DFT results

According to r²SCAN, Mn₃Co₂Ni in #164 (remark: doubtful: it includes the strain energy of another functional's geometry) has an E_form of -0.23 eV per atom.
At the r²SCAN level, RuFe in #8 (remark: doubtful: it includes the strain energy of another functional's geometry) shows an E_form of 0.50 eV per atom.